Calculated properties

CdHgZnS$_{3}$ (P3m1), (11$\bar{2}$0)-oriented surface, 6.0 Å thin film
functional: HSE06@PBE
calculated smallest direct gap: 2.554 eV

Sb$_{2}$Te$_{3}$, neutral point defect Va$_\text{Te}$ (3-fold site) in a sheet, 35-atom simulation cell
functional: PBE
calculated gap between filled and empty levels: 0.290 eV